DFT results

PBE+U run on CsRb2CoF6 (space group P-1) finished: a-axis lattice constant = 6.328 Å, lattice parameter b = 6.476 Å, unit-cell parameter c = 6.597 Å
DFT-PBEsol run on tetragonal strontium tungstate, +1.2% uniaxial strain along [001] finished: a-axis lattice constant = 5.404 Å, unit-cell parameter c = 11.98 Å, density = 6.367 g/cc, average nearest-neighbor distance ⟨dNN⟩ = 1.927 Å, shortest center-to-vertex distance in the W coordination polyhedron = 1.798 Å, longest W bond length in the first coordination shell = 1.798 Å; vs experimental value: unstrained SrWO4 (scheelite, I41/a): a = 5.416, c = 11.95 Å, density = 6.354 g/cm³
DFT-PBEsol run on ordered GaP₀.₄As₀.₆ (space group Cm), +3% uniaxial strain along [100] finished: a-axis lattice constant = 13.45 Å, lattice parameter b = 3.928 Å, unit-cell parameter c = 9.684 Å, density = 4.797 g/cc, average nearest-neighbor distance ⟨dNN⟩ = 2.402 Å, shortest center-to-vertex distance in the P coordination polyhedron = 2.369 Å
DFT-r2SCAN run on Hf₂Ti₃C₂N₃ (space group Imm2), +1% biaxial strain in the (001) plane finished: a-axis lattice constant = 3.151 Å, lattice parameter b = 4.459 Å, unit-cell parameter c = 15.47 Å, density = 8.655 g/cc, average nearest-neighbor distance ⟨dNN⟩ = 2.178 Å, shortest center-to-vertex distance in the Hf coordination polyhedron = 2.222 Å